Relaxed structures from a DFT study of Al on Hf's site next to Ba on Hf's site in HfO2 (P21/c)

They can include metastable forms, forms that only their symmetry keeps from distorting, and reference structures, such as a clean host or a free molecule. Many lattices were held, and may come from another functional. Learned potentials proposed many of the starting structures, and made any amorphous part.

A supercell with the defect (1 Al, 1 Ba, 46 Hf and 96 O atoms, charge -3), relaxed in r2SCAN:
144
Lattice="-4.2489 10.3633 -5.2169 4.2489 10.3633 5.2169 11.0918 -5.1816 -5.2374" pbc="T T T"
Al 7.846 5.132 -8.78
O 6.122 6.492 -7.956
O 6.738 3.887 -7.764
O 6.693 9.023 -7.746
O 8.513 6.039 -7.153
O 8.486 0.917 -7.069
O 3.357 6.029 -7.009
O 8.396 11.244 -6.921
Hf 5.116 4.993 -6.789
Hf 5.097 10.132 -6.767
Hf 7.319 7.509 -6.392
Hf 7.298 2.379 -6.331
Hf 2.192 7.55 -6.293
O 3.951 3.431 -6.086
O 9.056 8.598 -6.129
O 8.897 -1.588 -6.004
O 9.005 3.457 -6.021
O -1.184 8.648 -6.016
O 3.914 8.636 -6.027
O 10.414 -3.682 -5.697
O 5.745 1.249 -5.36
O 10.823 1.282 -5.361
O 5.734 6.436 -5.35
O 0.806 11.44 -5.397
O 0.629 6.408 -5.329
O 10.82 6.459 -5.303
O 5.731 11.621 -5.336
O 10.845 11.68 -5.342
O 6.238 3.934 -5.152
O 1.139 9.018 -5.074
O 6.239 9.103 -5.14
O -2.811 11.69 -4.577
O 8.04 6.887 -4.476
O 8.045 1.711 -4.436
O 2.946 6.901 -4.409
O 2.972 12.084 -4.413
O 8.032 12.144 -4.38
Hf 9.818 -2.438 -4.174
Hf 4.671 2.805 -4.164
Hf 9.755 7.989 -4.164
Hf 9.795 13.231 -4.158
Hf 9.757 2.808 -4.15
Hf -0.451 7.975 -4.114
Hf 4.688 7.969 -4.148
Hf 4.652 13.18 -4.134
Ba -0.793 12.901 -3.967
Hf 6.896 0.197 -3.702
Hf 11.959 0.262 -3.698
Hf 1.764 5.385 -3.697
Hf 6.856 5.391 -3.714
Hf 11.948 5.415 -3.713
Hf 1.836 10.544 -3.688
Hf 6.881 10.592 -3.732
Hf 11.968 10.597 -3.711
Hf 6.869 15.778 -3.701
O 3.514 4.348 -3.499
O 8.597 9.516 -3.466
O 8.607 -0.894 -3.414
O 8.576 4.311 -3.434
O -1.627 9.462 -3.392
O 3.528 9.47 -3.414
O 3.463 14.677 -3.421
O 8.593 14.701 -3.435
O 5.318 1.322 -2.763
O 10.378 1.358 -2.724
O 0.172 6.482 -2.73
O 5.3 6.504 -2.729
O 10.348 6.542 -2.739
O 5.341 11.706 -2.744
O 10.396 11.731 -2.737
O 5.299 16.88 -2.727
O 5.795 3.821 -2.559
O 5.804 -1.352 -2.5
O 0.602 3.843 -2.54
O 10.885 3.859 -2.519
O 0.693 8.95 -2.498
O 5.83 9.011 -2.519
O 10.879 9.047 -2.494
O 0.427 11.455 -2.473
O 5.785 14.221 -2.507
O 0.771 14.312 -2.331
O 2.545 0.854 -1.852
O 7.641 0.865 -1.824
O 7.606 6.043 -1.832
O 12.597 6.015 -1.83
O 2.498 6.061 -1.807
O 7.605 11.204 -1.807
O 2.692 11.325 -1.817
O 2.529 16.478 -1.821
Hf 4.248 -0.243 -1.543
Hf 4.187 4.884 -1.511
Hf -0.909 4.96 -1.519
Hf 9.326 4.973 -1.54
Hf -0.869 10.122 -1.506
Hf 4.274 10.147 -1.524
Hf 9.319 10.14 -1.532
Hf 4.205 15.347 -1.541
Hf -0.905 15.393 -1.511
Hf 1.226 2.271 -1.124
Hf 6.429 2.375 -1.086
Hf 11.527 2.405 -1.075
Hf 1.335 7.547 -1.086
Hf 6.406 7.517 -1.087
Hf 11.535 7.581 -1.086
Hf 1.359 12.738 -1.063
Hf 6.458 12.749 -1.111
Hf 1.332 17.965 -1.09
O 2.897 3.461 -1.046
O 8.191 3.442 -0.83
O 13.264 3.475 -0.822
O 8.141 8.615 -0.841
O 3.051 8.665 -0.817
O 3.068 13.854 -0.781
O 4.801 6.446 -0.102
O 9.954 6.437 -0.125
O 4.913 11.621 -0.129
O 5.454 3.976 -0.003
O 0.241 3.958 0.103
O 10.471 3.951 0.11
O 0.227 9.126 0.112
O 5.372 9.094 0.108
O 10.422 9.106 0.114
O 5.392 14.277 0.101
O 0.214 14.307 0.166
O 0.228 19.602 0.162
O 7.162 6.859 0.778
O 12.241 6.942 0.815
O 1.987 7.04 0.85
O 2.075 12.087 0.815
O 7.213 12.083 0.777
O 2.067 17.262 0.789
Hf 3.772 8.012 1.097
Hf 8.876 7.956 1.063
Hf 3.802 13.188 1.077
Hf 5.932 5.343 1.515
Hf 6.034 10.576 1.499
O 2.647 4.712 1.816
O 2.601 9.542 1.79
O 7.733 9.462 1.771
O 2.563 14.657 1.806
O 4.47 11.67 2.417
O 4.447 6.582 2.523
O 4.922 9.062 2.723
Hf 3.313 10.191 3.699
